Calculated properties

compound	case	method	remark	depth of the bulk conduction band minimum below the mean vacuum level of the two faces [eV]
substrate-free HfO<sub>2</sub> film 6 cation layers thick, cut parallel to the (110) plane of the tetragonal P42/nmc crystal	indexed on a 3.6 × 3.6 × 5.2 Å cell, with 2 HF taken up on each face per 26 Å² cell	one-shot HSE06 on r2SCAN+rVV10 orbitals and geometries	not checked against measurements; it may have no barrier to the lower form; sensitive to the arrangement of H; only metastable; the k-mesh can miss a band edge	1.84
slab model of the monoclinic Hf<sub>0.5</sub>Zr<sub>0.5</sub>O<sub>2</sub> (-111) surface (P21/c, free-standing, 6 cation layers)	Hf and Zr in alternate planes, bare	r2SCAN+rVV10	not checked against measurements; the k-mesh can miss a band edge	2.95